Computed values

compound; space group; case; method; remark; result
PdAu2CuIn2; P3m1; -; OFR2; -; density of states within about 0.2 eV of the Fermi level 0.256 states/eV per atom
Ta3Ni; Pm-3n; -; LDA (VWN); doubtful: the average over energy may be far from the value at the Fermi level itself, and can even change the other way; density of states within about 0.2 eV of the Fermi level 1.002 states/eV per atom
V2Pt3; Immm; at 1.5 GPa; SCAN; -; density of states within about 0.2 eV of the Fermi level 0.768 states/eV per atom
Ir7RhNi2; P3m1; +3% uniaxial strain along [0001], other dimensions held; GGA-PBEsol; doubtful: the average over energy may be far from the value at the Fermi level itself, and can even change the other way; density of states within about 0.2 eV of the Fermi level 1.498 states/eV per atom
LiCu8; I4/mmm; -; r²SCAN; -; "density of states within about 0.2 eV of the Fermi level 0.292 states/eV per atom; shear modulus (Hill average) 50.49 GPa; Young's modulus (Hill average) 134.7 GPa; elastic constant C11 231.1 GPa; elastic constant C12 61.49 GPa; elastic constant C13 115.0 GPa"
NaFeP; P4/nmm; at 4.5 GPa; LDA; -; density of states within about 0.2 eV of the Fermi level 0.416 states/eV per atom
Ba2PdNiSb2; P-6m2; -; HISS; doubtful: the run may have ended in a false, metastable or unconverged electronic or spin state; "density of states within about 0.2 eV of the Fermi level 0.377 states/eV per atom; spin polarisation near the Fermi level -17.07 %; largest spin moment on one atom 0.310 μB"
Cr4Ga; I4/m; -; WC; -; density of states within about 0.2 eV of the Fermi level 0.713 states/eV per atom
InGa2; I4/mmm; +1% uniaxial strain along [100]; LDA; doubtful: the k-mesh, or the interpolation on it, may be too coarse; "density of states within about 0.2 eV of the Fermi level 0.381 states/eV per atom; mean Fermi velocity 11.52 10⁵ m/s"
ordered Ga0.25In0.75N; Imm2; -; revTPSS; -; density of states within about 0.2 eV of the Fermi level 0.066 states/eV per atom
CrCo4Ga3; P4/mmm; at 16 GPa; LDA; -; "density of states within about 0.2 eV of the Fermi level 0.749 states/eV per atom; spin polarisation near the Fermi level 49.63 %; largest spin moment on one atom 1.344 μB; magnetocrystalline anisotropy (positive for an easy axis) 0.036 meV/atom; magnetocrystalline anisotropy per volume (positive for an easy axis) 0.555 MJ/m³; orbital moment of the most magnetic element 0.005 μB"
Ti3IrPdIn3; P-6; -; LDA; -; density of states within about 0.2 eV of the Fermi level 0.802 states/eV per atom